crystal; system; method; remark; result
clean (110) surface of molybdenum; "reaction [C6H17N2Si]* + Mo(cht)(CO)3 → [C6H17N2Si]Mo(cht)(CO)2* + CO (Mo(cht)(CO)3 = tricarbonyl(cycloheptatriene)molybdenum) at a full inhibitor layer of bis(dimethylamino)dimethylsilane (bound by SiMe2(NMe2)2 → SiC6H17N2* + ½ H2; 2.0 per nm²), A = 1.54 nm², P = 10 Pa"; transition-state theory on r2SCAN+rVV10; "not checked against measurements; an unconfirmed saddle; with estimated vibrations"; log10 of the prefactor of the reaction from the adsorbed state in s⁻¹ (250 °C) 9.7
amorphous SiO2 with adsorbed O-Co(C5H5)* (OH density 4.1 per nm²) from the reaction of cobaltocene (CoCp2) with O-H* that releases cyclopentadiene; H2 adsorbed, in-plane cell area 1.45 nm²; r2SCAN+rVV10; "one patch of a glass that a learned potential made; the precursor's own reaction is doubtful; the slab has a lower form"; "change in the cell's dipole moment on adsorption (positive if its positive end points outward) 0.00 e Å; zero-point correction to the adsorption energy 0.17 eV; harmonic entropy of adsorption (250 °C, 1 bar) -129 J/(mol K)"